## InNi₂Mg₂ in No. 127
DFT-r2SCAN results
formation enthalpy: -0.13 eV/atom

## CrTlGeS₄ in No. 6
DFT-r2SCAN results
formation enthalpy: -0.64 eV/atom

## SnSrLi₂S₄ in No. 121
r2SCAN+rVV10 results
formation enthalpy: -1.44 eV/atom

## GaPBr₄Cl₄ in No. 82
r2SCAN+D4 results
formation enthalpy: -0.86 eV/atom